DFT results

HSE06 gives Au on In's site in InAl7N8 (Cm) (an ordered alloy) a distance from the Au atom to its nearest neighbour, N (charge -2) of 2.14 Å and a displacement of the Au atom from the lattice site (charge -2) of 0.32 Å.